First-principles data

Task: estimate the transition-state theory on ωB97M-V//r²SCAN+rVV10 result for bis(cyclopentadienyl)dihydridomolybdenum adsorbed on amorphous HfO2 with 6.7 OH per nm² (1.19 nm² cell) (remark: not checked against measurements; one patch of a glass that a learned potential made).
Answer: molecular desorption activation energy from the local Arrhenius slope at 250 °C 1.43 eV, log10[k_des,mol (s⁻¹)] at 150 °C 0.5, log10[k_des,mol (s⁻¹)] at 250 °C 3.8, log10[k_des,mol (s⁻¹)] at 350 °C 6.0 and log10[k_des,mol (s⁻¹)] at 450 °C 7.5